Calculated properties

DFT-PBE gives a free-standing 2D crystal of SSe$_{7}$Sn$_{2}$Ti$_{2}$ (remark: doubtful) a work function Φ of 5.7 eV. revPBE predicts that a free-standing 2D crystal of WV$_{2}$S$_{6}$ (tungsten vanadium sulfide) (using the WMo$_{2}$S$_{6}$ cell parameters) has a work function Φ of 5.8 eV. DFT (LDA) predicts that a free-standing 2D crystal of zinc indium sulfide (ZnIn$_{2}$S$_{4}$) (remark: doubtful) has a work function Φ of 6.7 eV. DFT-PBE gives a free-standing 2D crystal of germanium (Ge) a work function Φ of 4.7 eV. DFT-PBEsol gives a free-standing 2D crystal of SSe$_{3}$SnV (+1.6% in-plane biaxial strain) a work function Φ of 5.4 eV. DFT-r2SCAN predicts that a free-standing 2D crystal of NbMoSe$_{4}$ (niobium molybdenum selenide) (+1.6% in-plane biaxial strain) has a work function Φ of 5.7 eV. LAK gives a free-standing 2D crystal of germanium telluride (GeTe) a work function Φ of 4.4 eV. DFT-PBE predicts that a free-standing 2D crystal of MoReS$_{4}$ (molybdenum rhenium sulfide) has a work function Φ of 4.5 eV.